Calculated properties

At the DFT (PBE) level, a neutral vacancy on the mercury sublattice (V_Hg) in HgCdSTe in P3m1 (36-atom simulation cell) shows an average outward displacement of the defect's nearest neighbors of -0.028 angstrom and a displacement d_max of the most displaced host atom of 0.257 angstrom.